[DFT (r2SCAN)] a-In–Ga–Zn–O with cation ratio In:Ga:Zn = 10:1:1, O atom (of a hydroxyl; neighbours In at 2.14 Å (which has 5 O), In at 2.17 Å (6 O); H at 0.966 Å; 0.97 Å from the defect) at interstitial H (charge +1; as a hydroxyl; nearest metals In at 2.8 Å, Zn at 2.8 Å, In at 2.9 Å, Ga at 3.4 Å and In at 3.7 Å) (remark: not checked against measurements; a learned potential made the glass; includes a lasting rearrangement of the glass; without the cell's charged background, about 0.2 eV higher per unit of positive charge; with the core hole its sign may differ): O 1s binding energy shift in the initial-state approximation, relative to the O mean in the pristine film = 0.47 eV, initial-state chemical shift of the O 1s XPS binding energy from the same atom's defect-free value = 0.38 eV
[r2SCAN+rVV10] tetragonal (P42/nmc) ZrO2 with Eu on 12.5% of the cation sites and compensating vacancies on 3.12% of the O sites, stress-free, one quasi-random Zr28Eu4O62 cell: effective coordination number of Eu = 7.8, mean bond distance of Eu to its bonded neighbours = 2.371 Å, effective coordination number of Zr = 6.7, mean bond distance of Zr to its bonded neighbours = 2.153 Å, effective coordination number of O = 3.4, mean bond distance of O to its bonded neighbours = 2.173 Å
[hybrid DFT (HSE06)] zinc-blende GaAs [F-43m], O on As's site next to Si on As's site, in its lowest form at each charge: minimum principal component of the elastic dipole tensor for q = 0 (positive = expansive) = -10.8 eV, intermediate eigenvalue of the elastic dipole tensor in charge state 0 (positive for lattice expansion) = -10.7 eV, largest principal value of the elastic dipole tensor in charge state 0 (positive for lattice expansion) = 0.2 eV
[TASK on r2SCAN geometries] bulk AlSb (F-43m) in which 1.56% of the aluminum sites are occupied by zinc (impurity density 2.7×10²⁰ cm⁻³), periodically arranged neutral impurities, cell dimensions from r2SCAN+rVV10 for the undoped crystal, no spin-orbit interaction (remark: not checked against measurements): no. of itinerant holes per dopant atom = 1
[RPBE on r2SCAN geometries] Ti3SiC2 [P63/mmc], Sb at an interstitial site (Sb_{i}) (remark: not checked against measurements; it pushes an atom of Si off its site): E_sol(Sb) vs. bulk Sb = 1.54 eV
[HISS] beta-Ga2O3 [C2/m], Au on Ga's site, on the Ga site with 6 O neighbours at a mean 2.00 Å, net spin 1 μB at charge -1 and 0 μB at charge -2 (remark: it has rearranged away from the named sites; one vibration describes it poorly; the host also self-traps holes; such barriers missed their lab check, and real ones can be far lower): nonradiative hole capture barrier in the Marcus approximation, charge state -2 before capture = 0.78 eV
[ωB97X-D3(BJ)] reactant complex of the gas-phase protolysis MoH2(EtCp)2 + HI → MoH2(EtCp)I + EtCpH, singlet; EtCpH: 1-ethylcyclopentadiene: H-C internuclear distance for the bond formed in going from reactants to products = 2.76 Å, MBO of the H–C bond that forms in the reaction = 0.00
[HSE06 on r2SCAN geometries] amorphous In-Zn-O with In:Zn = 1:3, Zn atom (bonded to 4 O; 2.87 Å from the defect) (the higher in coupling of 2 such) at an O vacancy (charge +2; the missing O was bonded to 2 In and 2 Zn; nearest metals In at 2.4 Å, In at 2.5 Å, Zn at 2.5 Å, Zn at 2.9 Å and Zn at 2.9 Å) (remark: such values missed their lab check; a learned potential made the glass): nuclear quadrupole coupling constant C_Q of ⁶⁷Zn = 25.5 MHz
[DFT (r2SCAN)] W5Si3 [I4/mcm], W5Si3 prototype, fully relaxed shear in the (110)[001] slip system: length of the most stretched W–Si bond at 17.5% shear strain = 2.874 Å, length of the most stretched W–Si bond at 21% shear strain = 2.968 Å, length of the most stretched W–Si bond at 24.5% shear strain = 3.070 Å, length of the most stretched W–Si bond at 25.5% shear strain = 3.108 Å, length of the most stretched W–Si bond at 26.2% shear strain = 3.136 Å, length of the most stretched W–Si bond at 27.1% shear strain = 3.181 Å
[HISS] c-Si, defect pair of substitutional Ge and substitutional Se (Ge_{Si}–Se_{Si}), net magnetization 0 μB (q = +2), 1 μB (q = +1) (remark: this method missed its lab check): charge-state transition level (+/2+) referenced to the VBM = 0.82 eV, charge-state transition level (+/2+) under the CBM = 0.60 eV
[a mean-field microkinetic model on optB88-vdW//rev-vdW-DF2 (worse than guessing on published processes)] MeCpRh(CHD)/O2 thermal ALD of Rh on Rh(211), doses: 10 Pa for 2 s then 100 Pa for 10 s, with 5 s purges, chd: 1,3-cyclohexadiene (remark: this model missed its lab check; every site acts as a step edge in the model; the precursor already loosens a ligand as it lands; the model has no sink for the precursor's carbon, so any that stays limits growth; crowding rests on a rough rule; saturation is unsure, as dense layers rebuild the surface; unlimited, CVD-like growth from an endless supply of gas, with solid C favoured): net Rh deposition per ALD cycle at 300 °C = 59 atoms/nm², net Rh deposition per ALD cycle at 400 °C = 39 atoms/nm²
[DFT (r2SCAN)] beta-Si3N4, defect pair of a P dopant on a Si site and O at an interstitial site (P_{Si}–O_{i}), net spin moment: 1 μB for charge -2, 0 μB for charge -3, metastable defect configuration for charge -2 (remark: it has rearranged away from the named sites; one charge is never the lowest (negative U); such barriers missed their lab check, and real ones can be far lower): E_b,n (classical, CC diagram, q = -2 before capture) = 0.20 eV, Marcus activation energy for electron capture by the defect in charge state -2 = 0.33 eV, nonradiative hole capture barrier in the Marcus approximation, charge state -3 before capture = 0.44 eV
[RPBE] diffusion of the pair of substitutional O and a vacancy on N sites along the Σ5 (310)[001] symmetric tilt grain boundary in rock-salt TiN (remark: not checked against measurements): energy of the defect at the boundary minus that of the same defect in bulk TiN = -0.90 eV
[r2SCAN+rVV10] H2 adsorbed on bare monoclinic HfO2(001), coverage 0.95 per nm², intact (remark: the surface is metastable, as it has a lower form): energy cost of deforming the surface to its adsorbed geometry = 0.01 eV, ΔE_def of the adsorbate = 0.01 eV, adsorbate-surface interaction energy relative to the deformed fragments = -0.29 eV, ΔE_c,nl on adsorption (nonlocal dispersion term) = -0.07 eV, zero-point energy change upon adsorption (ΔZPE) = 0.13 eV, highest harmonic vibrational frequency of the adsorbate = 4130 cm^-1
[DFT (r2SCAN)] 2H-MoS2 [P63/mmc], C on S's site next to Re on Mo's site, 2H polytype, at the measured lattice, charge +1, Cs symmetry, atom: the defect's C, with 1 Re and 2 Mo as neighbours: ω_E (stiffest axis, all other atoms clamped) = 617 cm^-1, single-atom vibrational frequency along the axis of intermediate stiffness with all other atoms frozen = 610 cm^-1, ν̃_E (softest axis, all other atoms fixed) = 570 cm^-1
[r2SCAN on r2SCAN+rVV10 geometries] amorphous Al2O3 with 7.2 OH per nm², surface O atom (bonded to H and Al, and to Al of the adsorbate; 0.5 Å below the adsorbate-free surface's top heavy atom) beside the adsorbed product of the step O-H* + AlMe3 → O-AlMe2* + CH4, coverage 0.90 per nm² (remark: one small patch, and a learned potential made the glass; the surface is metastable, as it has a lower form; the product may have lower forms): ground-state Bader charge of O = -1.51 e, QTAIM charge of O in the presence of the core hole, including the hole's charge = -0.88 e